Simulation summary

compound  symmetry  theory  remark  largest atom-resolved magnetic moment [μ_B]  net magnetization [T]  min(E_non-FM) − E_FM [meV per magnetic atom]
Ag18F36GdRh5  No. 12  r2SCAN meta-GGA  the magnetic order is undecided  6.83  0.10  0.0